r²SCAN gives GaIn<sub>2</sub>AuBa in I4mm a C<sub>11</sub> of 93.6 GPa, a C<sub>12</sub> of 23.8 GPa, a C<sub>13</sub> of 45.7 GPa, a C<sub>33</sub> of 92.8 GPa, a C<sub>44</sub> of 36.1 GPa and a C<sub>66</sub> of 27.8 GPa.